Computed values

When BiGaSO₆ in #149 is calculated with DFT (r2SCAN), the mean atomic volume is 11 Å^3/atom. When Lu₃InS₆ in #146 (keeping the Y₃InS₆ lattice) is calculated with hybrid DFT (HSE06), the computed band gap Eg is 2.7 eV. When Cs2Rb3AgO2Te in Pmm2 is calculated with DFT (r2SCAN), the average distance from Rb to its 2 nearest neighbors is 2.883 angstrom. We ran PBEsol+DMFT on Cr₃N₂ in #166 (-0.8% uniaxial deformation along [11̄00]) and found that its maximum dynamically screened moment of a d shell in the paramagnetic state is 0.291 Bohr magnetons, its largest instantaneous d-shell moment m_inst is 1.955 Bohr magnetons and its quasiparticle mass enhancement 1/Z is 1.391.